Diffusion of interstitial O in carborundum (SiC) (4H, q=0) was studied in DFT (r2SCAN) (remark: this method missed its lab check), where its migration barrier (within the (0 0 1) plane) equals 2.87 eV.
Within DFT (r2SCAN), Zn migration by the interstitial mechanism in SiO2 (α-quartz, charge +2) (remark: this method missed its lab check) is found to have a migration barrier (along [0 0 1]) of 0.10 eV.
Within RPA+ on HSE06's orbitals, diffusion of interstitial Ag in germanium(IV) oxide (GeO$_{2}$) (rutile, q=+2, unpaired electrons: 1) (remark: this method missed its lab check) is found to have a migration barrier (along [0 0 1]) of 0.32 eV.
Migration of the F$_\text{O}$–Va$_\text{O}$ pair in lanthanum sesquioxide (La$_{2}$O$_{3}$) (hexagonal, q=+3) was studied in DFT (r2SCAN) (remark: The guest and the vacancy have formal charges of one sign, so they may repel, and be kept together only by the definition; this method missed its lab check), where its migration barrier (within the (0 0 1) plane) equals 0.65 eV.
Diffusion of interstitial C in aluminum(III) oxide (Al$_{2}$O$_{3}$) (corundum, q=+4) was studied in DFT (r2SCAN) (remark: r2SCAN's barrier changed by +0.65 eV from the smaller supercell to the larger, so it may not be converged in the cell's size; this method missed its lab check), where its migration barrier (in all three dimensions) equals 4.06 eV.
Within DFT (r2SCAN), diffusion of interstitial Zn in ordered In$_{0.5}$Ga$_{0.5}$As (ordered zinc-blende, q=+2) is found to have a migration barrier (within the (0 0 1) plane) of 0.72 eV.
Ga diffusion via vacancies in gallium mononitride (GaN) (q=-3) was studied in CCSD(T) embedded in RPA+ (remark: not checked against measurements), where its migration barrier (one hop, over the shortest distance, 3.18 Å) equals 2.31 eV.
Ga diffusion via vacancies in Zr-Ga compound ZrGa (No. 141) (path: the easiest) was studied in r2SCAN on a learned potential's paths, where its migration barrier equals 0.92 eV.
Ni migration by the interstitial mechanism in TiO2 (anatase, charge +2, unpaired electrons: 2) was studied in hybrid DFT (HSE06) (remark: this method missed its lab check), where its migration barrier (in all three dimensions) equals 0.68 eV.
Diffusion of interstitial N in tungsten(IV) sulfide (WS$_{2}$) (bulk 2H, q=0, unpaired electrons: 1) was studied in DFT (r2SCAN) (remark: this method missed its lab check), where its migration barrier (within the (0 0 1) plane) equals 2.63 eV.
Si migration by the interstitial mechanism in Y2O3 (bixbyite, charge +4) was studied in DFT (r2SCAN) (remark: this method missed its lab check), where its migration barrier (in all three dimensions) equals 2.96 eV.
Within r2SCAN on a learned potential's paths, diffusion of interstitial Pb in Ga$_{3}$Pb$_{3}$Ge$_{2}$SbO$_{14}$ (No. 150) (ion charge: 2, path: the easiest) is found to have a migration barrier of 0.33 eV.
Within DFT (r2SCAN), diffusion of interstitial F in indium monophosphide (InP) (q=-1) is found to have a migration barrier (in all three dimensions) of 1.10 eV.
Ca diffusion via vacancies in calcium pyrovanadate (Ca$_{2}$V$_{2}$O$_{7}$) (No. 2) (ion charge: 2, path: the easiest) was studied in HSE06 on a learned potential's paths, where its migration barrier equals 1.24 eV.
Migration of the B$_\text{Ga}$–Va$_\text{Ga}$ pair in gallium monoarsenide (GaAs) (q=-3) was studied in RPA+ on r2SCAN's orbitals (remark: this method missed its lab check), where its migration barrier (in all three dimensions) equals 2.95 eV.
Within DFT (r2SCAN), diffusion of interstitial F in tin(IV) oxide (SnO$_{2}$) (rutile, q=+1) (remark: this method missed its lab check) is found to have a migration barrier (along [1 1 0]) of 1.61 eV.
C migration by the interstitial mechanism in Si3N4 (β-phase, charge -2) was studied in RPA+ on r2SCAN's orbitals (remark: this method missed its lab check), where its migration barrier (along [0 0 1]) equals 1.67 eV.
Diffusion of interstitial Mg in zinc monoxide (ZnO) (q=+2) was studied in hybrid DFT (HSE06), where its migration barrier (within the (0 0 1) plane) equals 0.97 eV.
Within r2SCAN on a learned potential's paths, diffusion of interstitial Sr in SrRu$_{2}$O$_{6}$ (strontium ruthenium oxide) (No. 162) (ion charge: 2, path: the easiest) is found to have a migration barrier of 0.90 eV.
N migration by the interstitial mechanism in BAs (zinc-blende, charge -1) was studied in CCSD(T) embedded in RPA+ (remark: HSE06's own value at that k-point differs by 0.38 eV from that with the cell's usual sampling, so the defect's levels disperse or its state differs; The region's orbitals weren't clearly set apart from the rest in both structures, so the two regions may not be alike; this method missed its lab check), where its migration barrier (in all three dimensions) equals 1.50 eV.
Within RPA+ on HSE06's orbitals, diffusion of interstitial F in gallium monophosphide (GaP) (q=-1) (remark: not checked against measurements) is found to have a migration barrier (in all three dimensions) of 1.12 eV.
Within hybrid DFT (HSE06), Ta migration by the interstitial mechanism in SnO (P4/nmm) (tetragonal, charge +3) (remark: r2SCAN's barrier changed by +0.70 eV from the smaller supercell to the larger, so it may not be converged in the cell's size) is found to have a migration barrier (within the (0 0 1) plane) of 1.96 eV.
Diffusion of interstitial H in zinc monosulfide (ZnS) (zinc-blende, q=+1) was studied in DFT (r2SCAN) (remark: this method missed its lab check), where its migration barrier (in all three dimensions) equals 0.62 eV.
Tm diffusion via vacancies in Tm-Ir-Sn compound TmIrSn (No. 189) (path: the easiest) was studied in r2SCAN on a learned potential's paths, where its migration barrier equals 2.41 eV.